formula	space group	method	V/N [A^3/atom]
Ni2FeNb	P4/mmm, No. 123	r2SCAN meta-GGA	12
MnAg3S4	I-42m, No. 121	r2SCAN meta-GGA	22
Ce5AcN6	C2/m	r2SCAN meta-GGA	17
MnLi2NaBr6	P1, No. 1	r2SCAN+U+rVV10	25
Be2Ir	Cmcm, No. 63	r2SCAN meta-GGA	10
Nb6FeBa8O24	C2/m, No. 12	r2SCAN+U	14
Rb3CuCd2F9	C2/m	r2SCAN+U	16
Ga2TaHf3	Fmm2, No. 42	r2SCAN meta-GGA	19